Computed values

## Σ = 13 (320) boundary in iridium with an atom missing from the crowded site
PET-MAD (a learned potential) results
energy of segregation per defect: -0.595 eV
grain boundary energy per unit area: 2.34 J/m2
GB expansion e<sub>GB</sub>: 0.510 angstrom

## a (10-11) grain boundary in Ru with C in hole 1
PET-MAD (a learned potential) results
energy of segregation per defect: -0.456 eV
GB expansion e<sub>GB</sub>: 0.437 angstrom

## a (10-15) grain boundary in Ru with S in hole 1
PET-MAD (a learned potential) results
energy of segregation per defect: -1.30 eV
grain boundary energy per unit area: 1.04 J/m2
GB expansion e<sub>GB</sub>: 0.469 angstrom

## Σ11(113) grain boundary in Ir with H in hole 1 and H in hole 2 and Si for its roomy atom and Si for its tight atom, in a 2-fold cell
PET-MAD (a learned potential) results
energy of segregation per defect: -0.289 eV
grain boundary energy per unit area: -0.302 J/m2
GB expansion e<sub>GB</sub>: 1.53 angstrom

## Σ19(331) grain boundary in Rh with F for its roomy atom and F for its tight atom
PET-MAD (a learned potential) results
energy of segregation per defect: -2.12 eV
grain boundary energy per unit area: -3.10 J/m2
GB expansion e<sub>GB</sub>: 1.64 angstrom

## a Σ3(112) grain boundary in Mo with O in hole 3 and S for its roomy atom, in a 2-fold cell
PET-MAD (a learned potential) results
energy of segregation per defect: -1.24 eV
grain boundary energy per unit area: -1.04 J/m2
GB expansion e<sub>GB</sub>: 0.827 angstrom

## 2-fold supercell of the Σ11(113) copper grain boundary with one atom removed from the small-volume site
r²SCAN (VASP, on a learned potential's structure, mesh ang: 40) results
energy of segregation per defect: -0.0337 eV
grain boundary energy per unit area: 1.21 J/m2

## second configuration of the Mo Σ19(116) GB with interstitial C at site 2
PET-MAD (a learned potential) results
energy of segregation per defect: -1.98 eV
grain boundary energy per unit area: 1.04 J/m2
GB expansion e<sub>GB</sub>: 0.233 angstrom

## 4-fold supercell of the Σ5(310) GB in W containing S at interstitial position 1
PET-MAD (a learned potential) results
energy of segregation per defect: -3.35 eV
GB expansion e<sub>GB</sub>: 0.433 angstrom

## a Σ5(310) grain boundary in Mo with C in hole 1 and C in hole 2 and O for its roomy atom
PET-MAD (a learned potential) results
energy of segregation per defect: -1.51 eV
GB expansion e<sub>GB</sub>: 1.63 angstrom

## a (10-12) grain boundary in Ru with O in hole 1 and O in hole 3
r2SCAN results
energy of segregation per defect: -1.97 eV
grain boundary energy per unit area: -2.67 J/m2
GB expansion e<sub>GB</sub>: 1.21 angstrom
area-specific resistance: 0.9881 fΩ m²

## Ru (10-12) GB with a vacancy at the compressed site (3× supercell)
r2SCAN results
energy of segregation per defect: -1.38 eV
grain boundary energy per unit area: 1.45 J/m2
GB expansion e<sub>GB</sub>: 0.200 angstrom
area-specific resistance: 0.5572 fΩ m²

## Σ = 13 (510) boundary in molybdenum with an atom missing from the crowded site
PET-MAD (a learned potential, grain ang: 20, relaxed ang: 14) results
energy of segregation per defect: -2.65 eV
grain boundary energy per unit area: 1.67 J/m2
GB expansion e<sub>GB</sub>: 0.153 angstrom

## Σ13(510) boundary in molybdenum decorated with oxygen at interstitial void 1
PET-MAD (a learned potential) results
energy of segregation per defect: -2.18 eV
grain boundary energy per unit area: 0.304 J/m2
GB expansion e<sub>GB</sub>: 0.255 angstrom

## a Σ3(111) grain boundary in Ir with C in hole 1, in a 2-fold cell
r²SCAN (our DFT code, relaxing) results
energy of segregation per defect: -0.991 eV
grain boundary energy per unit area: -1.07 J/m2
GB expansion e<sub>GB</sub>: 0.566 angstrom

## a Σ3(111) grain boundary in Cu with S in hole 1 and its roomy atom taken out and its tight atom taken out, in a 4-fold cell
PET-MAD (a learned potential) results
energy of segregation per defect: -0.441 eV
grain boundary energy per unit area: 0.786 J/m2
GB expansion e<sub>GB</sub>: 1.10 angstrom

## Σ27(552) grain boundary in Mo, second form, with its roomy atom taken out and S for its tight atom
PET-MAD (a learned potential) results
energy of segregation per defect: -1.34 eV
GB expansion e<sub>GB</sub>: 0.930 angstrom

## Σ9(221) grain boundary in Co with N at interstitial site 1
PET-OMATPES (a learned potential) results
energy of segregation per defect: -0.546 eV
GB expansion e<sub>GB</sub>: 0.422 angstrom

## Σ19(331) grain boundary in Ir with substitutional Cl at the tight site
PET-MAD (a learned potential) results
energy of segregation per defect: -2.86 eV
GB expansion e<sub>GB</sub>: 1.42 angstrom

## (10-11) grain boundary in Ru with C in hole 1 and O in hole 2, in a 2-fold cell
PET-MAD (a learned potential) results
energy of segregation per defect: -0.388 eV
grain boundary energy per unit area: -0.0729 J/m2
GB expansion e<sub>GB</sub>: 0.609 angstrom

## cobalt Σ5(310) boundary with an interstitial silicon impurity at site #1
r²SCAN (our DFT code) results
energy of segregation per defect: -0.535 eV
grain boundary energy per unit area: 0.999 J/m2

## Σ5(310) grain boundary in Co, second form, with its tight atom taken out
PET-MAD (a learned potential) results
energy of segregation per defect: -2.27 eV
grain boundary energy per unit area: 1.44 J/m2
GB expansion e<sub>GB</sub>: 0.217 angstrom

## Σ19(116) GB of Cu with C_i (site 1) + C_i (site 2)
PET-MAD (a learned potential) results
energy of segregation per defect: -0.176 eV
grain boundary energy per unit area: 0.642 J/m2
GB expansion e<sub>GB</sub>: 0.422 angstrom

## a (10-13) grain boundary in Ru with S in hole 1 and O for its roomy atom
PET-MAD (a learned potential) results
energy of segregation per defect: -1.08 eV
grain boundary energy per unit area: -0.931 J/m2
GB expansion e<sub>GB</sub>: 0.876 angstrom

## Rh Σ27(115) GB with S and F interstitials at sites 1 and 2 respectively
PET-MAD (a learned potential) results
energy of segregation per defect: -1.49 eV
grain boundary energy per unit area: -1.28 J/m2
GB expansion e<sub>GB</sub>: 1.21 angstrom

## Σ13(134) boundary in copper decorated with oxygen at interstitial void 1
r2SCAN results
energy of segregation per defect: -0.956 eV
GB expansion e<sub>GB</sub>: 0.486 angstrom
area-specific resistance: 0.5466 fΩ m²

## Rh Σ11(113) GB + H_Rh at the loose site
PET-MAD (a learned potential) results
energy of segregation per defect: -0.173 eV
grain boundary energy per unit area: 0.196 J/m2
GB expansion e<sub>GB</sub>: 0.266 angstrom

## Rh Σ19(116) GB with interstitial H (site 1) and S (site 3) plus substitutional H (expanded site) and P (compressed site)
PET-MAD (a learned potential, grain ang: 16, relaxed ang: 12) results
energy of segregation per defect: -0.661 eV
grain boundary energy per unit area: 0.316 J/m2
GB expansion e<sub>GB</sub>: 0.954 angstrom

## Cu Σ3(111) grain boundary with Si substituted at the loose site and a vacancy at the tight site (3× supercell)
r2SCAN results
energy of segregation per defect: -0.142 eV
grain boundary energy per unit area: 0.89 J/m2
GB expansion e<sub>GB</sub>: 1.21 angstrom
area-specific resistance: 0.3951 fΩ m²

## Σ5(310) boundary in Mo with co-segregated Si (interstitial position 1) and F (open substitutional position)
PET-MAD (a learned potential) results
energy of segregation per defect: -1.67 eV
grain boundary energy per unit area: -1.76 J/m2
GB expansion e<sub>GB</sub>: 1.98 angstrom

## (10-11) boundary between ruthenium grains with interstitial boron impurities in cavities 1 and 3
r2SCAN results
energy of segregation per defect: -1.32 eV
GB expansion e<sub>GB</sub>: 0.984 angstrom
area-specific resistance: 0.7311 fΩ m²

## Σ13(134) grain boundary in Ir with H at interstitial sites 2 and 3, P at the roomy substitutional site and Si at the tight substitutional site
PET-MAD (a learned potential) results
energy of segregation per defect: -0.63 eV
grain boundary energy per unit area: 0.62 J/m2
GB expansion e<sub>GB</sub>: 1.06 angstrom